First-principles data

HSE predicts that K2Li(SCN)3 in Pna21 has a computed band gap of 5.67 eV.

r²SCAN gives K4HgAs2 in R-3m a computed band gap of 1.08 eV.

HSE predicts that Cu2Ga2Te3S in Pc has a computed band gap of 1.61 eV.

HSE predicts that SrAl2Se4 in Cccm has a computed band gap of 4.04 eV.

HSE predicts that Zn3AsCl3 in P-3m1 has a computed band gap of 2.98 eV.

G0W0 with spin-orbit coupling predicts that Ba2Bi2O2Se3 in C2/m has a computed band gap of 1.85 eV.

r²SCAN gives DyPd2Tl in Fm-3m (remark: 4f levels left out) a computed band gap of 0.00 eV.

GGA-PBEsol predicts that SrRh4Ge6 in P-6m2 has a computed band gap of 0.00 eV.

r²SCAN gives ZrNbTlC in P-3m1 a computed band gap of 0.00 eV.

In experiments on PbSb2S4 (zinkenite, orthorhombic), the band gap is 1.38 eV (77 K, photoconductivity spectra). HSE gives PbSb2S4 in R-3m a computed band gap of 1.22 eV.

GW (G0W0 from r2SCAN) gives Zn3InGaS5 in R3m (start: r²SCAN) a computed band gap of 1.52 eV.

As measured, CdBr2 (R-3m) has a band gap of 4.5 eV. HSE gives CdBr2 (cadmium dibromide) in P-3m1 a computed band gap of 4.07 eV.

HSE gives ScAlBr6 in R3 a computed band gap of 4.18 eV.

When FeP4 (monoclinic, P21/c) is measured, the band gap is 0.32 eV (300 K, thermal gap, twice the resistivity activation energy, resistivity vs temperature). HSE predicts that FeP4 in C2221 has a computed band gap of 1.85 eV.

r2SCAN+rVV10 predicts that NaCaP in Pnma has a computed band gap of 2.18 eV.

HSE gives Ba3Ge4Te in I4/mcm a computed band gap of 0.99 eV.

r²SCAN predicts that HfCo3 in Pm-3m has a computed band gap of 0.00 eV.

HSE gives CuCN in R3m a computed band gap of 3.64 eV.

HSE predicts that BaNiO2 in Cmcm has a computed band gap of 2.61 eV.

HSE gives NaS2O3 in C2 a computed band gap of 4.50 eV.

G0W0 with spin-orbit coupling predicts that LiBiTi2O6 in R3 has a computed band gap of 3.95 eV.

r²SCAN gives CaMg2Pt2 in I4/mmm a computed band gap of 0.00 eV.

HSE predicts that ZrNI (zirconium nitride iodide) in Cc has a computed band gap of 2.24 eV.

G0W0 with spin-orbit coupling gives BaPb3F12 in Cm a computed band gap of 5.02 eV.